Computed values

compound, case, functional, remark, In 1s XPS binding energy shift (initial-state approximation) referenced to the mean of all In sites in the defect-free film [eV], "initial-state contribution to the In 1s binding energy shift, referenced to the same atom with no defect present [eV]"
InGaZnO4 with an amorphous structure, "In atom (bonded to 5 O; to 6 O without the defect; 3.64 Å from the defect) at interstitial H (charge +1; as a hydroxyl; nearest metals Zn at 2.3 Å, In at 2.5 Å, In at 2.6 Å, Ga at 2.8 Å and Zn at 3.0 Å)", r²SCAN, "not checked against measurements; a learned potential made the glass; without the cell's charged background, about 0.2 eV higher per unit of positive charge; with the core hole its sign may differ", -0.28, -0.01